First-principles data

the reaction TiCpCl3(g) + 7/4 Si2H6(g) → TiSi2(s) + 3/2 SiCl2(g) + 5/2 C2H4(g) + 11/4 H2(g)
functional: ωB97M(2) with measured sublimation enthalpies and rev-vdW-DF2's formation energy of the solid
remark: the same calculation in ωB97M-V missed its lab check
ΔH_rxn(298 K): 1.99 eV

clean (100) surface of TiN, reaction AlHMe2 → C2H6Al* + H* (by C-H scission, on the surface's metal atoms; AlHMe2 = hydridodimethylaluminium), 1.16 nm² cell, gas at 10 Pa
functional: transition-state theory on r²SCAN+rVV10
remark: this method missed its lab check on sticking probabilities; assumes that the H is carried off
log10 of the net turnover frequency in s⁻¹ at 150 °C, neglecting competing reactions: -7.8
log10 of the net turnover frequency in s⁻¹ at 250 °C, neglecting competing reactions: -4.0
log10 of the net turnover frequency in s⁻¹ at 350 °C, neglecting competing reactions: -1.3
log10 of the net turnover frequency in s⁻¹ at 450 °C, neglecting competing reactions: 0.6

reaction cyclo[C(CH2CH3)(SiH3)CHCHCHCH]* → cyclo[C(CH2CH3)(SiH2)CHCHCHCH]* + H* on Ni/Si-terminated NiSi(010) (axes b < a < c)
functional: optB88-vdW//rev-vdW-DF2
remark: the same calculation in rev-vdW-DF2 missed its lab check
intrinsic activation energy of the surface step, from the adsorbed reactant: 0.07 eV
energy of the activated complex relative to the reactant in the gas phase: -2.43 eV

amorphous SiO2 film surface with an areal OH density of 4.1/nm², bis(tert-butylimido)bis(dimethylamido)molybdenum adsorbed, 1.45 nm² cell
functional: transition-state theory on ωB97M-V//r²SCAN+rVV10
remark: not checked against measurements; one patch of a glass that a learned potential made; the slab has a lower form
activation energy for molecular desorption from the Arrhenius equation at 250 °C: 1.21 eV
common logarithm of k_des in s⁻¹ for the molecularly adsorbed species leaving intact at 150 °C: 6.7
common logarithm of k_des in s⁻¹ for the molecularly adsorbed species leaving intact at 250 °C: 9.5
common logarithm of k_des in s⁻¹ for the molecularly adsorbed species leaving intact at 350 °C: 11.4
common logarithm of k_des in s⁻¹ for the molecularly adsorbed species leaving intact at 450 °C: 12.7